Simulation summary

crystal, symmetry, theory, E_f [eV per atom]
ordered Mg0.5Hg0.25Zn0.25Se, "I-42m, no. 121", DFT-r2SCAN, -1.00